{"formula": "Ce-substituted InGaZnO4 (R3m, 25% of the Ga sublattice, 3.1×10²¹ cm⁻³)", "case": "Ga/Zn layer-ordered crystal, periodic neutral dopants, pristine r2SCAN cell, no SOC", "xc": "LAK on r²SCAN geometries", "remark": "not checked against measurements; dopant states pin the Fermi level, so the carrier count is an estimate", "mean energy of the second-lowest majority-spin Ce f level in the conduction band (above the valence band edge) [eV]": 4.05, "bottom of the second-lowest majority-spin Ce f level in the conduction band (above the valence band edge) [eV]": 3.10, "top of the second-lowest majority-spin Ce f level in the conduction band (above the valence band edge) [eV]": 4.71, "filling of the second-lowest majority-spin Ce f level in the conduction band [%]": 0.0, "share on Ce of the second-lowest majority-spin Ce f level in the conduction band [%]": 92}